{"formula": "antipolar o-HfO₂ (Pbca) with 6.25% of cation sites occupied by Al and 3.12% by W", "case": "stress-free, Hf₂₉Al₂WO₆₄ SQS supercell, one configuration", "xc": "r2SCAN+rVV10", "remark": "not checked against measurements", "short lattice constant of the pseudocubic cell [angstrom]": 4.963, "bpc (apc ≤ bpc ≤ cpc) [angstrom]": 5.030, "pseudocubic long-axis length [angstrom]": 5.190}
{"formula": "polar orthorhombic (Pca21) HfO2 with In on 6.25% of the cation sites and compensating vacancies on 1.56% of the O sites", "case": "clamped to the polar phase's (111) plane at -2% biaxial strain, in its own lowest orientation, one quasi-random Hf30In2O63 cell", "xc": "r2SCAN+rVV10", "remark": "not checked against measurements", "short lattice constant of the pseudocubic cell [angstrom]": 5.002, "bpc (apc ≤ bpc ≤ cpc) [angstrom]": 5.023, "pseudocubic long-axis length [angstrom]": 5.194}
{"formula": "polar Pca2₁ phase of Hf₀.₅Zr₀.₅O₂ with 6.25 cat.% Sr and compensating vacancies on 3.12% of O sites", "case": "Hf₁₅Zr₁₅Sr₂O₆₂ SQS supercell, one configuration, matched to the polar phase's (111) plane at -2% biaxial strain, own lowest-energy orientation", "xc": "LDA", "remark": "not checked against measurements", "short lattice constant of the pseudocubic cell [angstrom]": 4.984, "bpc (apc ≤ bpc ≤ cpc) [angstrom]": 5.044, "pseudocubic long-axis length [angstrom]": 5.176}
{"formula": "Hf₀.₇₅Zr₀.₂₅O₂:Ge (3.12 cat%) in the monoclinic P21/c phase", "case": "stress-free, Hf₂₃Zr₈GeO₆₄ SQS supercell, one configuration", "xc": "LDA", "remark": "not checked against measurements", "short lattice constant of the pseudocubic cell [angstrom]": 5.051, "bpc (apc ≤ bpc ≤ cpc) [angstrom]": 5.130, "pseudocubic long-axis length [angstrom]": 5.233}